ordered VCoSi<sub>0.5</sub>Ge<sub>0.5</sub> (#115) by B3PW91 (remark: doubtful: it includes the strain energy of another functional's geometry) => excess enthalpy over a mechanical mixture of F-43m VCoGe and F-43m VCoSi 1.303 meV/atom